Computed values

## ThCr2Si2-type NpCo₂Si₂
DFT-PBE results
maximum local magnetic moment: 3.25 Bohr magnetons
magnetization: 0.00 T
magnitude of the spin polarisation P at the Fermi energy: 0.0 %
energetic preference for ferromagnetism over the lowest-lying alternative ordering: -11 meV per magnetic atom

## LiBaBr₃ (No. 40)
DFT-r2SCAN results
magnetic moment per atom: 0.00 μ_B/atom

## elpasolite K₂LiAlH₆
DFT-PBE results
E_form: -0.27 eV/atom

## Sr₃Co₂WO₉ (No. 1)
r2SCAN+U results
maximum local magnetic moment: 2.86 Bohr magnetons
magnetization: 0.00 T
energetic preference for ferromagnetism over the lowest-lying alternative ordering: -1 meV per magnetic atom

## Sr₂I₃ (No. 186)
DFT-HSE06 results
Eg^HSE06: 1.14 eV

## Li₃N (No. 191)
DFT-HSE06 results
E_form: -0.38 eV/atom
experiment: formation enthalpy -39.42 kcal/mol, or -0.4274 eV/atom (298.15 K, weighted mean of two determinations, solution calorimetry)

## FePO₄ (No. 61)
r2SCAN+U results
E_form: -2.17 eV/atom
experiment: FePO4 (heterosite, Pnma): formation enthalpy -299.6 kcal/mol

## Rb₂OsO₄ (No. 189)
DFT-r2SCAN results
magnetic moment per atom: 0.00 μ_B/atom

## AgBe₃AlO₅ (No. 160)
DFT-r2SCAN results
E_form: -2.64 eV/atom

## VAsO4 (I41md)
DFT-HSE06 results
calculated smallest valence-to-conduction band separation at the same k-point: 1.67 eV
density: 5.43 g cm⁻³

## Fe₂NiBe₄Si₂ (No. 139)
DFT-r2SCAN results
magnetic moment per atom: 0.00 μ_B/atom

## LaU₂Sb₃S₃ (No. 129)
DFT-r2SCAN results
magnetic moment per atom: 0.63 μ_B/atom